Computed values

- o-hafnia (space group Pca2_1, orthorhombic), Ti–Si defect pair (Ti_Hf–Si_Hf), charge -3, spin 3/2, about C1 symmetry, nucleus: O with 1 Si at 1.70 Å and 2 Hf at 2.09 to 2.23 Å, 3.18 Å from the atom with the most spin: r2SCAN on HSE06 geometries (remark: a state with opposed spins is lower; the ground state is unsure; the electron may be partly the host's own; the sign means little, as η is near 1) nuclear quadrupole coupling constant of ¹⁷O 3.44 MHz